Simulation summary

Compound	Symmetry	System	Theory	Metastable (+1/0) thermodynamic transition level above the valence band edge [eV]	Metastable (+1/0) thermodynamic transition level below the conduction band edge [eV]
monoclinic HfO2	P21/c	interstitial Li	HSE06	5.43	0.26